Simulation summary

| Formula | Symmetry | Theory | Remark | Heat of formation [eV/atom] | experiment |
|---|---|---|---|---|---|
| orthorhombic Ga$_{3}$AlNP$_{3}$ | Amm2 | DFT-LDA | doubtful: it includes the strain energy of another functional's geometry | -0.44 | - |
| tetragonal Pt$_{6}$CoSi$_{7}$ | P4/mmm | BEEF-vdW | - | -0.18 | - |
| rhombohedral Sn$_{2}$GeSi | R$\bar{3}$m | HSE06 hybrid DFT | doubtful: it includes the strain energy of another functional's geometry | 0.16 | - |
| trigonal GaAl$_{2}$P$_{2}$As | P3m1 | HSE06 hybrid DFT | - | -0.63 | - |
| monoclinic C$_{4}$H$_{7}$BrINO$_{2}$ | Cc | r2SCAN meta-GGA | - | -0.40 | - |
| hexagonal CsY$_{2}$TlS$_{4}$ | P$\bar{6}$m2 | DFT-LDA | doubtful: it includes the strain energy of another functional's geometry | -1.79 | - |
| Sn4Se5S | C2/m | r2SCAN meta-GGA | - | -0.37 | - |
| orthorhombic bismuth phosphate | Cmcm | r2SCAN meta-GGA | - | -2.07 | BiPO4 (monoclinic, P21/c): formation enthalpy = -1173 kJ/mol, or -2.026 eV/atom |
| Ru4Rh | I4/m | r2SCAN meta-GGA | - | 0.08 | - |
| monoclinic TiSn$_{2}$PtS$_{8}$ | Cm | PET-OMat-S (machine-learned potential) | doubtful: it includes the strain energy of another functional's geometry | -0.58 | - |
| cubic RuPt$_{3}$ | Pm$\bar{3}$m | RPA@r2SCAN | - | 0.05 | - |
| Cu2CdSe4 | I41/a | DFT (PBEsol) | - | -0.12 | - |
| monoclinic HgSnAs$_{2}$ | Cm | r2SCAN meta-GGA | - | 0.00 | - |
| HfSTe | F-43m | vdW-DF-cx | - | -1.31 | - |
| tetragonal ZrTiCoIn | P4mm | PET-OMat-S (machine-learned potential) | - | -0.27 | - |
| rhombohedral Mo$_{3}$Ir$_{2}$Cu$_{3}$ | R32 | r2SCAN-L | doubtful: it includes the strain energy of another functional's geometry | 0.12 | - |
| HfZr3O8 | P1 | r2SCAN+rVV10 | doubtful: it includes the strain energy of another functional's geometry | -3.88 | - |
| RuPb2 | P4/mmm | SCAN | doubtful: it includes the strain energy of another functional's geometry | 0.27 | - |
| ScInGe | Cmcm | SOGGA | - | -0.49 | - |
| orthorhombic TaVB$_{4}$ | Pmma | RPA@PBEsol | doubtful: it includes the strain energy of another functional's geometry | -0.68 | - |
| monoclinic Li$_{2}$CrF$_{4}$ | C2/m | r2SCAN meta-GGA | - | -2.88 | - |
| rhombohedral TiNbC | R3m | SevenNet-l3i5 (machine-learned potential) | - | -0.58 | - |
| Rb3NaAu2P2 | Pm | PBEsol+D3(BJ) | doubtful: it includes the strain energy of another functional's geometry | -0.42 | - |
| tetragonal TiPd$_{2}$In | P4/mmm | AM05 | doubtful: it includes the strain energy of another functional's geometry | -0.58 | - |
| tetragonal Sr$_{3}$TiFe$_{2}$O$_{9}$ | P4/mmm | WC | doubtful: it includes the strain energy of another functional's geometry | -2.45 | - |
| CrB-type vanadium monoboride | - | RPA@r2SCAN | doubtful: it includes the strain energy of another functional's geometry | -0.84 | formation enthalpy = -138.49 kJ/mol (298 K) |
| orthorhombic Ru$_{2}$NiSn$_{3}$ | Cmmm | DFT (PBEsol) | - | -0.15 | - |
| orthorhombic RbGaTe$_{2}$ | Ama2 | PET-MAD-S 1.6 (machine-learned potential) | - | -0.82 | - |
| monoclinic MgZnSeTe | Cc | PET-OMAD-S (machine-learned potential) | - | -0.76 | - |
| SrTlO3 | Pm-3m | HSE06 hybrid DFT | doubtful: it includes the strain energy of another functional's geometry | -1.16 | - |
| orthorhombic Co$_{2}$RuNiCu$_{3}$ | Amm2 | r2SCAN meta-GGA | doubtful | 0.13 | - |
| monoclinic SrNiPt$_{3}$S$_{5}$O$_{3}$ | Cm | r2SCAN meta-GGA | - | -0.80 | - |